Calculated properties

Formula & Space group & Case & Method & Remark & Energy of formation [eV] \\
\hline
AlGaO$_{3}$ & R32 & neutral $\mathrm{H_{i}}$ center, 40-atom supercell, elemental reference states & PBEsol+D3 & doubtful: it includes the strain energy of another functional's geometry & 2.94 \\